Compound  Space group  Case  Method  Remark  Result
Cu3Al  P4/mmm  -1.5% uniaxial strain along [001]  DFT (r2SCAN)  -  calculated energy gap 0.00 eV
orthorhombic Si₆Ta₂V  C222, No. 21  +3% isotropic strain within the (001) plane  DFT-PBE  -  mean atomic volume 14.9 Å3/atom
trigonal ClNZn₂  P3m1, No. 156  +2% isotropic strain within the (0001) plane  SevenNet-0+D3(BJ) (machine-learned potential)  -  mean atomic volume 17.5 Å3/atom
FeSi-type AlPt  -  -  MEAM (force field)  -  Hill-averaged shear modulus G_H 73.97 GPa; aggregate Young's modulus Y (VRH) 199.6 GPa; C11 360.9 GPa; C12 149.5 GPa; C44 58.05 GPa; Voigt-Reuss-Hill Poisson ratio ν_VRH 0.349
hexagonal ordered Mg₀.₅Zn₀.₅  P6̄m2, No. 187  -0.75% isotropic strain within the (0001) plane  PET-MAD-S 1.6 (machine-learned potential)  -  min. optical phonon freq. at Γ (imag. as negative) 141.1 cm-1
TaNbO5  Pm  -  SevenNet-l3i5 (machine-learned potential)  -  mean atomic volume 14.3 Å3/atom
monoclinic ordered SnS₁.₂₅Se₀.₇₅  Cm, No. 8  +1.6% uniaxial deformation along [100], cell otherwise fixed  MACE-MPA-0 (machine-learned potential)  -  E_strain 1.348 meV per atom; σ (uniaxial, tension positive) 1.062 GPa
cubic ordered Sn₀.₁₂₅Si₀.₈₇₅  P4̄3m, No. 215  +1% biaxial strain parallel to (001), zero out-of-plane strain  DFT-PBE  without LO-TO splitting  highest Γ-point phonon frequency 460 cm-1
orthorhombic GeNbSiZr  Pmm2, No. 25  -  DFT-PBE  -  formation energy -0.40 eV per atom
orthorhombic TaW  Cmmm, No. 65  -  DFT-PBE  -  largest Ta–ligand distance in the first coordination shell 2.819 Å
Mg2CuZnO4  P4mm  -  DFT-PBE  -  crystal density 5.130 g/cm^3; mean nearest-neighbour distance 2.116 Å; unit cell dimension a 3.027 Å; c-axis lattice parameter 8.530 Å; average of the 6 shortest interatomic distances from the Cu site 2.140 Å
monoclinic AsB₄P₂Sb  Cm, No. 8  -  PET-MAD-S 1.6 (machine-learned potential)  -  Hill-averaged shear modulus G_H 120.8 GPa; aggregate Young's modulus Y (VRH) 281.7 GPa; Voigt-Reuss-Hill Poisson ratio ν_VRH 0.166; empirically predicted hardness H_V 18.24 GPa; polycrystalline longitudinal sound velocity 8.109 km/s; transverse elastic wave velocity in the polycrystal 5.130 km/s